calcium iridium zinc carbide (Ca2IrZnC) (P4/mmm, No. 123) (pressurized to 10 GPa) was studied in hybrid DFT (HSE06), where its calculated band-gap energy equals 0.00 eV.
Within DFT (r2SCAN), Ga2Al2S5Se (C2, No. 5) ((001) biaxial strain, ε = +1.5%) is found to have a reciprocal of the direction-averaged inverse hole effective mass of 0.680 m_0, a ΔE vs. the undeformed cell of 5.068 meV/atom and a mean biaxial stress (tension positive) of 2.994 GPa.
Within DFT (PBEsol), Sr4Ba2N3H3 (C2/m, No. 12) is found to have an electron effective mass of 0.54 m_0.
Within r²SCAN+rVV10, the Cr-Ni-Co-Al compound CrNiCo4Al2 (R-3m, No. 166) is found to have an electronic density of states near the Fermi level (within about 0.2 eV) of 0.611 states/eV per atom, a spin polarization P close to the Fermi level of 26.72 % and a largest atomic spin magnetic moment of 1.594 Bohr magnetons.
Ta2Ru (C2/m) was studied in r²SCAN+SOC, where its electronic density of states near the Fermi level (within about 0.2 eV) equals 0.645 states/eV per atom.
BaSrNb4O12 (P2/m) (-1.2% biaxial strain in the (100) plane) was studied in DSH, where its calculated band-gap energy equals 5.20 eV. Measurements on unstrained Ba0.5Sr0.5Nb2O6 (alloy, P4bm) find an optical gap of 3.4 eV (indirect, with tail to 2.6 eV, photoelectrolysis quantum efficiency).
Within MS-B86bl, the Co-Ru-Al compound Co3RuAl4 (Im-3m, No. 229) is found to have a formation enthalpy of -0.68 eV/atom.
Within DFT (PBEsol), sodium mercury phosphide (Na4HgP2) (R-3m, No. 166) is found to have a formation enthalpy of -0.35 eV/atom.